With r2SCAN, we obtain for a neutral missing nitrogen atom (site 3 of 6) in ZrTi4NbN6 (space group P3m1) (48-atom cell) (remark: doubtful: the cells may differ in a second way, such as a distortion that only some of them made, so their differences needn't come from the stated change) a largest shift of a host atom of 0.125 Å. Calculations on a (010) film of MgCdS2 (about 13 Å thick) with r2SCAN yield an ionization energy of 5.50 eV. Calculations on the Cs2BaCd2O4(010) surface (space group C2/m) (7.9 Å film) with SCAN+rVV10 yield a calculated band gap of 1.99 eV. Calculations on Ni5Co3Cu3 (space group Cm) with HSE06 yield a density of states within about 0.4 eV of the Fermi level of 0.274 states/eV per atom, a spin polarisation near the Fermi level of -23.62 % and a largest spin moment on one atom of 2.209 μB. With PBEsol, we obtain for YScTe (space group P4/nmm) a volume of 24.1 Å³/atom. With r2SCAN, we obtain for a neutral magnesium antisite on the ruthenium site in MgRu2Sn2 (space group P4/mbm) (30-atom cell) a mean outward shift of the defect site's first shell of neighbours of 0.065 Å and a largest shift of a host atom of 0.157 Å. Calculations on a neutral missing cadmium atom in Mg4CdZnSe6 (space group P2/m) (48-atom cell) with r2SCAN yield a mean outward shift of the defect site's first shell of neighbours of 0.041 Å and a largest shift of a host atom of 0.310 Å. With HSE06, we obtain for the (010) surface of ScAlO3 (space group P21/m) (9.7 Å film) an electron affinity of 1.40 eV. With HSE06, we obtain for the CaHgBr2(11-20) surface (space group R-3m) (6.2 Å film) a calculated band gap of 4.06 eV. With LDA, we obtain for the Zr3CoSi2(001) surface (space group Pnma) (10.3 Å film) a density of states within about 0.2 eV of the Fermi level of 0.873 states/eV per atom. Calculations on a zinc-on-platinum substitution (site 1 of 7) in Pt11Al5 (space group P2/m) (1 in 22) with r2SCAN yield a density of states within about 0.4 eV of the Fermi level of 0.238 states/eV per atom. Calculations on the (10-11) surface of AlB2-type MgB2 (space group P6/mmm) (6.3 Å film) with r2SCAN yield a work function of 3.72 eV. Calculations on a lead-on-indium substitution in ordered Zr3In0.5Al0.5 (space group P4/mmm) (1 in 4) with MACE-MPA-0 (machine-learned potential) yield a substitution energy of 0.31 eV. Calculations on the LiHTe(110) surface (space group Pmc21) (7.4 Å film) with LDA yield an electron affinity of 2.66 eV. Calculations on Fr2RbNbTe4 (space group I-42m) with PET-MAD-S 1.6 (machine-learned potential) yield a volume of 48.2 Å³/atom. Calculations on a lithium-on-sodium substitution in NaAlPb2O6 (space group R3) (1 in 4) with HSE06 yield a calculated widest gap near the Fermi level of 1.801 eV and a calculated gap between filled and empty levels of 1.801 eV. With r²SCAN+SOC, we obtain for Y4PdZn2Al (space group R-3m) (remark: doubtful: it includes the strain energy of another functional's geometry) an energy of formation of -0.55 eV/atom. With PBEsol+DMFT, we obtain for CrMnAs (space group P4/nmm) a largest lasting moment of a d shell in the paramagnet of 2.460 μB and a largest instantaneous moment of a d shell of 2.969 μB. Calculations on the (0001) surface of MnPt3 (space group P63/mmc) (4.5 Å film) with PBEsol yield a density of states within about 0.2 eV of the Fermi level of 1.145 states/eV per atom, a spin polarisation near the Fermi level of 5.60 % and a largest spin moment on one atom of 4.013 μB. With HSE06+D3(BJ), we obtain for Hf2ZrSnSe8 (space group P3m1) a calculated widest gap near the Fermi level of 1.044 eV and a calculated gap between filled and empty levels of 1.044 eV. Calculations on the (110) surface of Y3PdAg2 (space group P4/mmm) (10.0 Å film) with PET-MAD-S 1.6 (machine-learned potential) yield a surface energy of 1.04 J/m2. With SOGGA, we obtain for a neutral germanium antisite on the tellurium site in a sheet of germanium monotelluride (GeTe) (32-atom cell, Te-rich) (remark: doubtful: it includes the strain energy of another functional's geometry) a defect formation energy of 1.28 eV. Calculations on AuSnSb (space group R3) with MACE-MPA-0 (machine-learned potential) yield an elastic constant C44 of 19.13 GPa, a Poisson's ratio (Hill average) of 0.389, a longitudinal speed of sound in a polycrystal of 2.677 km/s, a transverse speed of sound in a polycrystal of 1.139 km/s and an elastic Debye temperature of 129.0 K. With optB88-vdW, we obtain for BaCaZnNSb (space group P21/m) a mean electron mass of 0.78 m_e. Calculations on AgCuSb (space group I4/mmm) with PBEsol yield a volume of 18.2 Å³/atom. Calculations on MgCdZn2O4 (space group I-4) with HSE06 yield a calculated widest gap near the Fermi level of 2.482 eV and a calculated gap between filled and empty levels of 2.482 eV. With PBEsol, we obtain for SrSnH6 (space group R-3) a volume of 10.8 Å³/atom. Calculations on the CaSn2Te3(11-20) surface (space group P-3m1) (11.1 Å film) with HISS yield a calculated smallest direct gap of 0.846 eV. With PBEsol, we obtain for CsRbAgP (space group Ama2) a hole mass (harmonic mean over directions) of 1.780 m_e, a shear modulus (Hill average) of 8.27 GPa, a Young's modulus (Hill average) of 21.93 GPa, a highest zone-centre vibration of the computed cell of 291.4 cm⁻¹, a Poisson's ratio (Hill average) of 0.325 and a longitudinal speed of sound in a polycrystal of 2.622 km/s. With r²SCAN+SOC, we obtain for the (001) surface of Sr2LaF8 (space group Immm) (18.2 Å film) (remark: doubtful: it includes the strain energy of another functional's geometry) a surface energy of 0.69 J/m2. With r²SCAN+SOC, we obtain for the ScHfN(11-20) surface (space group P3m1) (4.8 Å film) a work function of 3.11 eV. Calculations on ThOHCl (space group R-3m) with r²SCAN+D3(BJ) yield a lattice constant a of 3.915 Å and a lattice constant c of 30.32 Å.